Simulation summary

Compound	Space group	System	Functional	Remark	Result
β-silicon nitride	-	P at the Si position complexed with Mg at the Si position (PSi–MgSi), C1-symmetric defect with net charge 0	RPBE at r2SCAN's lattice	-	bond length P-N (the shortest at the defect) 1.573 Å
monoclinic hafnium dioxide	P2₁/c	B at the O position (BO), 4e Wyckoff site, 3 Hf + 1 O neighbours, mean distance 2.19 Å, most favourable growth conditions, Δμ_B = -1.57 eV and Δμ_O = -5.67 eV relative to the elemental phases	r2SCAN with HSE06 band edges	not checked against measurements	formation energy with Fermi level at valence band top (charge -2) 14.20 eV; formation energy with Fermi level at valence band top (charge -3) 18.92 eV
aniline adsorbed on AlN(0001), with NH2 on three in four of the top Al atoms and NH3 on the rest	-	intact molecule, surface coverage 1.00 nm^-2	ωB97M-V//r2SCAN+rVV10	not checked against measurements; the slab has an unscreened polarization field	adsorption energy (negative if bound) -0.71 eV
solid Rh(C8H12)(C9H7) (C8H12 has SMILES CC1=C(C)C(C)=C1C, C9H7 has SMILES c1cc[c-]2cccc2c1)	-	molecular crystal, space group P21, 2 formula units per primitive cell, hypothetical packing copied from the Co analogue	r2SCAN+rVV10//rev-vdW-DF2	the same calculation in rev-vdW-DF2 missed its lab check on differences between like compounds	static sublimation energy (no vibrations) 106.8 kJ/mol; sublimation enthalpy at 298 K 101.4 kJ/mol
a-Ta₂O₅ (4.7 OH/nm²)	-	tetrakis(dimethylamido)hafnium adsorbed on a full inhibitor layer of butanethiol (bound by BuSH + OH* → C4H9S* + H2O; 3.1 per nm²), less one molecule per cell,, in-plane cell area 1.27 nm²	HSE06-D3(BJ)//r2SCAN+rVV10	not checked against measurements; one patch of a glass that a learned potential made; the slab has a lower form	molecular adsorption energy (negative if bound) -1.65 eV
the asymmetric 45.0° tilt grain boundary about [110], (-2 2 7)/(-5 5 3) in CsCl-type RuAl	-	-	LAK + Landauer transport	the same calculation in r2SCAN missed its lab check on pure metals' clean boundaries; a lower structure may exist	specific resistance 1.49 fΩ m²; mean electron reflection probability (incident from the (-2 2 7) grain) 66.1 %; mean electron reflection probability (incident from the (-5 5 3) grain) 67.5 %; Landauer conductance per area 0.4479 ×10¹⁵ S/m²
clean (111) facet of Cu	-	reaction Ru(EtCp)2 → C14H17Ru* + H* (by C-H scission; Ru(EtCp)2 = bis(ethylcyclopentadienyl)ruthenium) at a full inhibitor layer of HCOOH (bound by HCOOH → CHO2* + ½ H2; 6.7 per nm²), less one molecule per cell,, in-plane cell area 1.48 nm²	rev-vdW-DF2//r2SCAN+rVV10	not checked against measurements; an unconfirmed saddle	transition-state energy (relative to the separated reactants) 1.09 eV; activation barrier (from the adsorbed state) 1.93 eV; shift of the transition-state energy by the inhibitor (inhibited less uninhibited surface, each at its best site) 0.75 eV
gas-phase dissociative ionization e⁻ + Ir(MeCp)(chd) → Ir(MeCp) + chd⁺ + 2 e⁻	-	chd: 1,3-cyclohexadiene	r2SCAN-D4//ωB97X-D3(BJ)	not checked against measurements	thermochemical threshold energy at 0 K 12.56 eV